hexagonal Ru12Ca2P7 (P-6) / r2SCAN meta-GGA / mean Bader atomic volume of calcium 11.9 Å³ / mean Bader atomic volume of ruthenium 15.0 Å³ / mean Bader atomic volume of phosphorus 13.6 Å³
CsRb2Au3P2 (R-3m) / r2SCAN+rVV10 / CBM effective mass 0.35 m₀
CaAu2Si2 (I4/mmm) / r2SCAN meta-GGA / mean imaginary part of the interband dielectric function from 800 to 2500 nm 16
tetragonal Ir6WTi (P4/mmm) / r2SCAN meta-GGA / real relative permittivity (n² − k²) at 633 nm 18 / optical dielectric constant (imaginary part, 633 nm) 50
monoclinic GdK3I6 (C2), Gd-155 Mossbauer data / r2SCAN+rVV10 / gadolinium isomer shift δIS (rel. to source in SmPd3 matrix) 0.54 mm/s / Mössbauer quadrupole coupling of gadolinium 0.67 mm/s / zz component of the Gd electric-field-gradient tensor in its principal axis system 1.53 ×10²¹ V/m² / asymmetry parameter of the electric field gradient at Gd 0.99
tetragonal PtPd2W (P4mm) / r2SCAN meta-GGA / calculated band gap including spin-orbit coupling 0.00 eV
rhombohedral Nb4InTe4Se4 (R3m) / r2SCAN+rVV10 / zz component of the In electric-field-gradient tensor in its principal axis system -3.29 ×10²¹ V/m² / asymmetry parameter of the electric field gradient at In 0.00 / In quadrupolar coupling constant CQ (absolute value) 61.3 MHz / highest NQR transition frequency for In 10.2 MHz
triclinic C20H16N4O16Pr2 (P-1) / r2SCAN+rVV10 / elastic modulus c45 4.1 GPa / elastic modulus c46 0.1 GPa / elastic modulus c56 -10.2 GPa
tetragonal AuYSe2 (P-421m) / r2SCAN shifted to the HSE06 gap / calculated absorption onset relative to the band gap 0.11 eV / photon energy hν at the 10 per micron onset of direct absorption 2.56 eV / direct contribution to the absorption coefficient at 589 nm 5.2 per μm / ideal solar cell efficiency η (thickness L = 0.5 μm, direct absorption) 28.3 %
hexagonal CaCs6S4 (P63mc) / r2SCAN meta-GGA / r²SCAN bandgap excluding SOC 2.47 eV
RbTaOBr4 (C2) / HSE06 hybrid DFT / calculated E_gap 3.28 eV
hexagonal In3Cu2Hf3 (P-62m) / r2SCAN meta-GGA / atomic volume 19.1 Å^3/atom